According to LAK on r2SCAN geometries, a Zn atom (neighbours O at 1.96, 1.99, 2.04 and 2.04 Å; nearest metal Ga at 2.66 Å; 2.51 Å from the defect) at interstitial H (charge +1; as a hydroxyl; nearest metals Ga at 2.3 Å, Ga at 2.4 Å, Zn at 2.5 Å, Zn at 2.6 Å and Ga at 3.1 Å) in amorphous oxide with a metal composition of In:Ga:Zn = 1:4:1 (remark: such values missed their lab check; a learned potential made the glass) has a zinc-67 quadrupolar coupling C_Q of -10.3 MHz and a quadrupolar asymmetry parameter ηQ of 0.62. At the r2SCAN+rVV10//rev-vdW-DF2 level, the reaction Ni(dmap)2(g) + 2 Al(CH3)3(g) + H2(g) → Ni(s) + 2 Al(dmap)(CH3)2(g) + 2 CH4(g) (dmap: 1-dimethylamino-2-propoxide) (remark: this method missed its lab check, putting depositions too far uphill) shows an electronic energy of reaction of -5.61 eV, a ΔG_rxn (200 °C, each gas at 1 bar) of -5.14 eV, a ΔG_rxn (300 °C, each gas at 1 bar) of -5.08 eV and a ΔG_rxn (400 °C, each gas at 1 bar) of -5.02 eV. At the RPBE level, a 3-atom Pd cluster on TiN(111) terminated by a complete O layer at the positions of the next N layer (unreacted with the surface) (remark: the same calculation in r2SCAN+rVV10 missed its lab check; an idealized termination) shows an energy change on going from the flat-lying to the heaped or upright form of -0.17 eV. According to transition-state theory with Eckart tunneling on CCSD(T)//ωB97X-D3(BJ), the metathesis reaction NbH3Cl2 + SiH4 → NbH4Cl + SiH3Cl in the gas phase (remark: not checked against measurements; its basis overbinds saddles with such heavy atoms, so the barrier is probably too low) has a log₁₀ of the second-order rate constant (cm³ molecule⁻¹ s⁻¹) in the infinite-pressure limit at 100 °C of -26.8, a log₁₀ of the second-order rate constant (cm³ molecule⁻¹ s⁻¹) in the infinite-pressure limit at 200 °C of -22.9, a log₁₀ of the second-order rate constant (cm³ molecule⁻¹ s⁻¹) in the infinite-pressure limit at 300 °C of -20.9 and a log₁₀ of the second-order rate constant (cm³ molecule⁻¹ s⁻¹) in the infinite-pressure limit at 400 °C of -19.8. At the HSE06 on r2SCAN geometries level, a Ga atom (bonded to 4 O; 3.96 Å from the defect) at an O vacancy holding one H (charge -1; as H on metal; the missing O was bonded to 1 Ga and 3 Zn; nearest metals Zn at 1.9 Å, Zn at 2.0 Å, Ga at 2.1 Å, Zn at 2.7 Å and Ga at 2.8 Å) in amorphous oxide with a metal composition of In:Ga:Zn = 1:3:6 (remark: such values missed their lab check; a learned potential made the glass; metals trap two of the electrons, and in HSE06 such forms are almost never as stable as charge +1) shows a ⁷¹Ga quadrupolar coupling constant C_Q of 21.6 MHz. At the level of a mean-field microkinetic model on RPBE//rev-vdW-DF2 (worse than guessing on published processes), thermal ALD of TaN on N-terminated ε-TaN(10-11) from Ta(CH3)3Cl2, then N2H4 (doses: 10 Pa for 2 s then 100 Pa for 10 s, with 5 s purges) (remark: this model missed its lab check; the model lacks some of a nitride's states, so a lack of growth may be false; growth from the precursor alone may be false; the model has no sink for the precursor's carbon, so any that stays limits growth; no growth of TaN, with solid C favoured; that may be false, as this functional puts deposition too far uphill) shows a net growth per cycle (GPC) of N at 100 °C of 0.00 atoms/nm², a net growth per cycle (GPC) of Ta at 100 °C of 0.00 atoms/nm², a net growth per cycle (GPC) of N at 200 °C of 0.00 atoms/nm², a net growth per cycle (GPC) of Ta at 200 °C of 0.00 atoms/nm², a net growth per cycle (GPC) of N at 300 °C of 0.00 atoms/nm² and a net growth per cycle (GPC) of Ta at 300 °C of 0.00 atoms/nm². According to r2SCAN on r2SCAN+rVV10 geometries, a surface N atom (bonded to 2 H and Al, and to Si of the adsorbate; 0.1 Å above the adsorbate-free surface's top heavy atom) beside the adsorbed product of the step N-H* + SiCl4 → N-SiCl3* + HCl on AlN(10-10) with one NH2 on each surface Al atom and one H on each surface N atom (areal coverage of 1.08 per square nanometer) (remark: the product may have lower forms) has a ground-state Bader charge of N of -1.67 e and a q_Bader(N) with the core hole (hole charge included) of -1.47 e. At the PBEsol on r2SCAN+rVV10 geometries level, a shorted metal-ferroelectric-metal structure of Pca2_1 Hf0.5Zr0.5O2(001) with W(110) as top and bottom electrodes (8 cation planes thick, ordered alloy, bcc W strained to fit the film, abrupt single-domain model, polarization counted from cubic fluorite, with V in place of all the outermost cations and 1/2 O added for each outermost cation at its top interface, at the top electrode) (remark: the same calculation in r2SCAN+rVV10 missed its lab check; sensitive to spin; includes any change in the interface's bonding) shows a ferroelectric modulation of the electron barrier height (polarisation away from minus towards the electrode) of -0.44 eV. At the DD-PBE0 on HSE06 geometries level, a chlorine-for-oxygen substitution paired with a tantalum-for-zirconium substitution in baddeleyite (ZrO2) (charge +1, spin 1/2, on the O site with 3 Zr at a mean 2.09 Å, about C1 symmetry, nucleus: Ta with 6 O at 2.03 to 2.20 Å and 1 Cl at 2.37 Å, part of the defect and with the most spin) (remark: transition-metal guests' couplings missed their lab check; much of the isotropic part may be the PAW potential's error; the PAW potential made test molecules' isotropic parts too large; the orbital term is left out, and may be large; the isotropic part lacks core polarization) shows an A_iso(¹⁸¹Ta) of -475 MHz. At the r2SCAN level, vacancy-assisted antimony migration in orthorhombic Mo2C (Pbcn) (substituting for Mo, with an Mo vacancy partner, cell setting a < c < b, rich conditions bounded by the elemental phases or by spontaneous vacancy formation, other compounds neglected) (remark: this method missed its lab check; diffusion in real samples may be far faster) shows a Q with thermal equilibrium vacancies (Mo-rich limit) of 4.53 eV and a Q with thermal equilibrium vacancies (C-rich limit) of 4.28 eV. According to RPBE//rev-vdW-DF2, the reaction Al(CH3)3* → Al(CH3)2* + CH3* on Al-terminated Al3Ta(110) precovered with 5.7 I per nm² (1.4 nm² cell) (remark: this method puts whole depositions too far uphill; the layer rearranges into a higher form than its reference, and a lower one may exist; it may split as it lands; an adsorbed state may be short-lived) has a reaction energy with each species adsorbed separately of -0.38 eV. At the HISS level, a missing selenium atom in 2H-WSe2 (net spin moment: 0 μB for charge 0, 1 μB for charge -1) (remark: such values missed their lab check) shows an emission FWHM at 0 K for electron capture in charge state 0 of 0.10 eV and a photoluminescence linewidth at 0 K for recombination of a valence-band hole with the defect in charge state -1 of 0.09 eV. At the r2SCAN+rVV10 level, the reaction Si-O + HF → Si-F + H-O of one molecule with one Si-O bond in amorphous Na2Si2O5 (at one 1.58 Å bond picked for a low product, with the attacked Si bonded to 4 O, and the leaving O to 1 Si and 3 Na at angles of 98°, 104° and 114° to the bond) (remark: this method missed its lab check on reaction energies; a learned potential made the glass; other bonds change too; the search is unsure in glasses with a metal; the molecule splits at another bond first; the attacked bond doesn't fully break) shows an energy change on reaction, starting from the free gas and the gas-free glass (negative when favoured) of -1.46 eV. According to r2SCAN, a strontium-for-hafnium substitution paired with an yttrium-for-hafnium substitution in ordered Hf0.5Zr0.5O2 (Pc) (ferroelectric orthorhombic phase with alternating (001) planes of Hf and Zr, q = -1) (remark: such values missed their lab check) has an initial-state O 1s ΔBE referenced to the defect-free host (1 atom, distance to defect center 3.0 Å, algebraic minimum over 2 nonequivalent sites at that distance) of -0.62 eV, an O 1s BE(defective) − BE(pristine), initial state only, single atom, higher-valued of 2 kinds of site at 3.0 Å from the defect centre of -0.44 eV, an O 1s XPS binding energy shift from the pristine host (initial-state approximation, one atom 3.4 Å away from the defect center) of 0.12 eV, an O 1s XPS binding energy shift from the pristine host (initial-state approximation, one atom 3.5 Å away from the defect center) of -0.53 eV, an O 1s XPS binding energy shift from the pristine host (initial-state approximation, one atom 3.8 Å away from the defect center) of -0.23 eV and an O 1s XPS binding energy shift from the pristine host (initial-state approximation, one atom 3.9 Å away from the defect center) of -0.19 eV. According to DD-RSH-CAM, a gadolinium-for-niobium substitution in B-Nb2O5 (C2/c) (remark: a charge may not be stable) has a classical barrier for electron capture by multiphonon emission at a center of charge -1 of 0.17 eV. At the ωB97M-V//ωB97X-D3(BJ) level, gaseous Co(OAc)3 (name: tris(acetato)cobalt) (remark: not checked against measurements) shows an EA_ad of 3.20 eV.